First-principles data

r²SCAN on r²SCAN+rVV10 geometries gives a surface O atom (bonded to 2 Hf, and to Sn of the adsorbate; 0.6 Å below the adsorbate-free surface's top heavy atom; one of 2 alike) beside the adsorbed product of the step O-H* + Sn(NMe2)4 → O-Sn(NMe2)3* + HNMe2 on hydroxylated monoclinic HfO2(001), with 7.6 bridging OH per nm² (coverage 0.95 per nm²) (remark: the product may have lower forms) an atoms-in-molecules (AIM) charge on O in the ground state of -1.31 e, a final-state partial charge on O from Bader analysis, including the charge of the core hole of -0.80 e and an initial-state ΔBE(O 1s) range across like atoms (max − min) of 0.18 eV.
r²SCAN on r²SCAN+rVV10 geometries gives a surface O atom (bonded to 2 Al, and to N of the adsorbate; accepting an H bond from O; 0.1 Å below the adsorbate-free surface's top heavy atom) beside reacted NH (turned into NH2 (with H from the slab, on O)) on hydroxylated α-Al2O3(0001), with 15.3 bridging OH per nm² (coverage 0.73 per nm²) (remark: other products may be lower) an atoms-in-molecules (AIM) charge on O in the ground state of -1.03 e and a final-state partial charge on O from Bader analysis, including the charge of the core hole of -0.59 e.
DFT-r2SCAN gives the Sn_Si-B_Si associate in low quartz (SiO2) (charge -1) a Bader charge of one O atom 3.1 Å from the defect center of -1.46 e, a Bader charge of one Si atom 3.2 Å from the defect center of 3.22 e, a Bader charge of one Si atom 3.5 Å from the defect center of 3.22 e, a Bader charge of one Si atom 3.7 Å from the defect center of 3.22 e, a Bader charge of one Si atom 3.8 Å from the defect center of 3.22 e and a Bader charge of one Si atom 4.1 Å from the defect center of 3.22 e.